Computed values

Formula, Space group, Method, Mean Bader basin volume (Ni) [Å³], Mean Bader basin volume (In) [Å³], Mean Bader basin volume (Ti) [Å³], Mean Bader basin volume (O) [Å³]
NiIn2TiO6, R3, r2SCAN+U, 9.0, 11.8, 6.9, 12.3